Crystal & Symmetry & Case & Theory & Remark & Result \\
\hline
V-doped Si₃Ge (P-4m2, 2.08% of Si sites substituted, 7.5×10²⁰ cm⁻³) & - & ordered alloy, periodic array of neutral dopants, site beside 2 Si and 2 Ge, at the undoped r2SCAN lattice, site symmetry mm2, no spin-orbit coupling & r2SCAN & not checked against measurements; another form is close in energy, and other methods may prefer it & calculated mean height above the valence band edge of the majority-spin impurity band in the forbidden gap 0.28 eV; calculated E_min − E_VBM for the majority-spin impurity band in the gap 0.16 eV; calculated in-gap IB maximum, E_max − E_v (majority spin) 0.36 eV; occupancy of the majority-spin in-gap impurity band 1 %; weight of the majority-spin in-gap impurity states on the V site 84 %; fraction of the majority-spin in-gap impurity band localized on the nearest neighbors of V 3 % \\
SiH₂I₂* → SiH₂I* + I* on Br-precovered, Si-terminated tetragonal MoSi₂(112) (6.5 Br/nm²) & - & 1.24 nm² cell & r²SCAN+rVV10//rev-vdW-DF2 & the same calculation in rev-vdW-DF2 missed its lab check on clean surfaces' barriers; the surface itself rearranges; the layer has a lower arrangement that the search missed; the barrier may be too high, as the path starts above the reactants' lowest state; the layer rearranges into a higher form than its reference, and a lower one may exist & activation barrier relative to the adsorbed reactant 2.41 eV \\
HCO adsorbate on D0₂₃-type ZrAl₃(110), Al termination & - & - & rev-vdW-DF2 & - & shortest interfacial C–Al bond, adsorbate C to surface Al 1.95 Å; shortest interfacial C–Zr bond, adsorbate C to surface Zr 2.48 Å; shortest interfacial O–Al bond, adsorbate O to surface Al 1.86 Å; shortest interfacial O–Zr bond, adsorbate O to surface Zr 2.37 Å; r(C–H) within the adsorbate 1.10 Å; r(C–O) within the adsorbate 1.38 Å \\
N vacancy near the interface of a Si₃N₄ layer on the polar faces of Al₀.₂₅Ga₀.₇₅N & - & 5.0 Å into the amorphous Si3N4 from interface 1, the metal face, (0001), of Al0.25Ga0.75N against Si3N4, at a site bonded to 3 Si & HSE06 & one site in one model; a metastable level; includes a wider rearrangement of the stack; the carrier is trapped on other atoms nearby; its rebonding leaves an atom further out short of a bond; this method missed its lab check; includes rebonding & configuration-coordinate difference ΔQ between the +3 and +2 charge states 18.3 amu^½ Å \\
gas-phase ion-pair formation e⁻ + TiCp(OMe) → TiCp⁺ + OCH3⁻ + e⁻ & - & - & CCSD(T)//ωB97X-D3(BJ) & not checked against measurements & thermochemical threshold at 0 K 9.23 eV \\
wurtzite AlN & P63mc & interstitial Co, charge +1, 2 unpaired electrons & PBEsol (partly with r²SCAN force constants) + T-matrix & not checked against measurements; the defect's scattering is probably a little low; a charged defect's resonance can depend on the cell's size; leaves out scattering by the defect's spin or reorientation & lowest resonant phonon-scattering frequency, sharp or broad, from the scattering phase shifts 4.0 THz \\
amorphous InGaZnO₄ surface with 6.9 OH groups per nm² & - & band of the Zn-O stretch of O bonded to Ga and Zn (mixed with the Ga-O stretch of O bonded to Ga and Zn; one mode per cell) at the reacting site after the step O-H* + O-ZnEt* → (O)2Zn* + C2H6 (earlier: ZnEt2 binds at O-H and loses Et as C2H6), 1.2 nm² cell & PBEsol & not checked against measurements; one small patch, and a learned potential made the glass; the product may have lower forms & absolute IR intensity A per cell (E-field perpendicular to the surface) 1.9 km/mol \\
surface reaction SiH₂I₂* → SiH₂I* + I* over IrSi(011), Si-terminated, axes b < a < c, with a preadsorbed Si density of 7.6 per nm² & - & 1.57 nm² cell & optB88-vdW//rev-vdW-DF2 & the same calculation in rev-vdW-DF2 missed its lab check on clean surfaces' barriers; the surface itself rearranges; DFT didn't follow the whole path & transition-state energy relative to the separately adsorbed products 1.23 eV \\
N vacancy decorated with 2 F atoms in the interfacial region of Si₂N₂O on Si(001) & - & 0.2 Å into the Si from interface 1 & r2SCAN & one site in one model; one charge is only metastable; the same calculation in HSE06 missed its lab check & thermodynamic charge-state transition energy (+3/+2) from the top of the silicon valence band -0.24 eV \\
Ir(111) + 1/4 ML O (fcc hollows, 2×2) & - & band of the scissor of CH2 bonded to C and Ir (one mode per cell) at the reacting site after the step Ru(EtCp)2 → C14H17Ru* + H* (Ru(EtCp)2 dissociates at a C-H bond of an ethyl's CH3), 1.0 nm² cell & PBEsol & such values missed their lab check in r2SCAN+rVV10; the product may have lower forms & band position (harmonic approximation) 1354 cm⁻¹ \\
glassy GeSe₂ & - & one triplet O2 molecule, at one cell's lowest site, centred 3.32 Å from the nearest atom of the undisturbed glass, closest contact O to Ge 3.33 Å, at rest & r²SCAN+rVV10 & a learned potential made the glass; the search can miss sites where the gas takes an electron or reacts & sum of the net Bader charges of the molecule's atoms -0.09 e; ratio of the molecule's spin magnetic moment to its gas-phase value 0.98; intramolecular bond distance 1.229 Å; maximum atomic displacement of the glass 0.10 Å; glass-network distortion energy ΔE_dist 0.02 eV \\
glassy Zr₂Al₂O₇ & - & reaction Al-O + H2 → Al-H + H-O of one molecule with one Al-O bond, at one 2.08 Å bond picked as typical, with the attacked Al bonded to 5 O, and the leaving O to 2 Al and 2 Zr at angles of 91°, 94° and 109° to the bond, at the transition state & r²SCAN+rVV10 & a learned potential made the glass; other bonds change too; a higher saddle may lie on the way & Bader charge on the attacked Al atom 2.47 e; partial charge (Bader) on the leaving O -1.38 e; Bader charge on the attacking H atom of the molecule -0.38 e; partial charge (Bader) on the transferred H 0.30 e \\
hexagonal La₂O₃ & - & H interstitial next to a Zr-on-La substitution, charge +1, spin 1/2, about C1 symmetry, nucleus: Zr with 5 O at 2.05 to 2.22 Å and 1 H at 2.42 Å, part of the defect, 2.42 Å from the atom with the most spin & r²SCAN on HSE06 geometries & this charge is never the stable one & net spin within the atom's Voronoi cell 0.279 electrons \\
SiO2 on Si(110) & - & Si atom (bonded to 4 Si at 2.34 to 2.36 Å; 3.8 Å from the defect's centre; 6.5 Å into the Si from the other interface) at a Si vacancy (charge -1; spin moment 1 μB; 8.6 Å into the Si from the interface) in a stack & r²SCAN ΔSCF on HSE06 geometries & atoms' shifts narrowly missed their lab check; one small model of the interface; the mean of any spin-split line; the frozen core made Si's shifts 12% too large in test molecules & ΔE_B(Si 2p) referenced to the mean E_B inside the Si without the defect -0.43 eV \\
diffusion of the Si self-interstitial along the coincidence interface of tetragonal MoSi2(110) with Si-terminated 3C-SiC(111) & - & matched at 4:9 surface cells, rotated by 0.1°, SiC strained by -2% and -2.3% & PBEsol & the same calculation in r2SCAN missed its lab check; an idealized interface & migration barrier in the easiest direction minus the bulk's, plus the segregation energy -2.15 eV \\
NF3 adsorbed on α-cristobalite SiO2(101) with 4.9 F per nm² & - & coverage 0.61 per nm², intact & r²SCAN+rVV10 & - & deformation energy of the surface 0.00 eV; ΔE_def of the adsorbate 0.00 eV; interaction energy (E_int) of the distorted fragments, adsorbate and surface -0.24 eV; nonlocal correlation contribution to the adsorption energy (dispersion) -0.15 eV; ΔE_ZPE on adsorption 0.02 eV; maximum adsorbate vibrational wavenumber (harmonic approximation) 1051 cm⁻¹ \\
AlCl₃* dissociation into AlCl₂* and Cl* on Al-terminated Al₃Ta(110) with 7.2 preadsorbed Br atoms per nm² & - & 1.4 nm² cell & harmonic transition-state theory on rev-vdW-DF2 & this method missed its lab check on clean surfaces' barriers; the layer has a lower arrangement that the search missed; the surface itself rearranges; may include a further rebuilding of the surface; any barrier to entering the layer is left out; may be too fast, as any rise to the separated fragments isn't counted & log₁₀ of the reaction probability per gas-surface collision at 300 °C, without blocking by the layer -3.4 \\
Al(CH₃CH)(C₂H₅)₂ + HBr abstraction channel of the gas-phase Br + Al(C₂H₅)₃ reaction & - & - & r²SCAN-D4//ωB97X-D3(BJ) & - & enthalpy change of the reaction at 298 K 1.6 kJ mol⁻¹ \\
Al₂SiO₅/GaN(0001) & - & Ga atom (bonded to 3 N at 1.90 to 1.94 Å and 1 S at 2.25 Å; bonded to the added S; 1.6 Å into the GaN from the interface at the N face (000-1) of GaN) at an N dangling bond (backed by three Ga) with S in place of the N (charge 0; 0.6 Å into the GaN from the interface at the N face (000-1) of GaN) in a stack & r²SCAN ΔSCF on HSE06 geometries & atoms' shifts narrowly missed their lab check; one small model of the interface & Ga 2p binding energy minus its average over interior sites of the GaN without the defect -0.08 eV \\
Si₃₀C₁₀O₅₅H₃₀ model of organosilicate glass (SiCOH) with a methyl-to-silicon ratio of 1:3 & - & reaction Si-CH3 + H2S → Si-SH + CH4 of one molecule with one Si-CH3 bond, at one 1.84 Å bond picked for a low transition state, with the attacked Si bonded to 3 O and 1 C, and the leaving C to 3 H and 1 Si at angles of 109°, 111° and 112° to the bond & rev-vdW-DF2 on r²SCAN+rVV10 geometries & not checked against measurements; the glass is a bond-switching model & pre-reaction complex (PRC) formation energy from the free gas molecule and the empty glass host -0.46 eV \\
adsorbed HCl on the mixed Ru/Si-terminated (110) surface of CsCl-type RuSi with a precoverage of 6.2 P atoms per nm² & - & 0.97 nm² cell & r²SCAN+rVV10//rev-vdW-DF2 & the same calculation in rev-vdW-DF2 missed its lab check on clean surfaces & E_ads (negative if bound) -0.29 eV \\
diffusion of cobalt in bulk copper & - & - & r²SCAN+rVV10 & the same calculation in r2SCAN missed its lab check & E(substitutional Co) − E(most stable Co state there) 0.00 eV; excess energy of the Co_Cu–V_Cu defect complex over the most favorable Co state there 1.25 eV \\
freestanding HfO₂ membrane with (101) faces and 6 cation layers, derived from the tetragonal P42/nmc polymorph & - & indexed on a 3.6 × 3.6 × 5.2 Å cell, with 2 H2O taken up on each face, doped with 1 La for Hf and 1 interstitial H per 45 Å² cell, dopants in the middle layers & r²SCAN+rVV10 & not checked against measurements; sensitive to the arrangement of H; its sign can depend on which middle layer the dopants took & doping-induced change in the vacuum-level step (face with the higher undoped vacuum level minus face with the lower) 0.78 eV \\
transition state of the gas-phase addition W((CH3)3CN)2(N(CH3)2)2 + HCl → W((CH3)3CNH)((CH3)3CN)(N(CH3)2)2Cl & - & singlet path & ωB97X-D3(BJ) & - & breaking hydrogen–chlorine bond distance 1.49 Å; breaking-bond H-Cl MBO 0.64; distance between the W and Cl atoms of the bond being made 3.83 Å; MBO of the forming W–Cl bond 0.10; distance between the H and N atoms of the bond being made 1.40 Å; MBO of the forming H–N bond 0.28 \\